Computed values

formula	system	method	remark	result
slab model of the orthorhombic Pca21 Hf0.5Zr0.5O2 (011) surface (free-standing, 6 cation layers)	polar axis: c, ordering: alternate Hf and Zr planes, adsorbates per 37 Å²: 1 OH⁻ on positive face, 1 H⁺ on negative face	r2SCAN+rVV10	not checked against measurements; the bare film is only metastable	energy change from the bare film (per pair of charges put on the faces, taking up H2O, negative if favorable) -3.248 eV
BaF2(111)	reaction Ba(TMEDA)* + 2 F* → Ba vacancy + BaF2(TMEDA)(g) (TMEDA = tetramethylethylenediamine) at a top Ba atom (originally bonded to 7 F), 1.48 nm² cell	ωB97M-V//r2SCAN+rVV10	not checked against measurements	desorption energy of the etch product 5.89 eV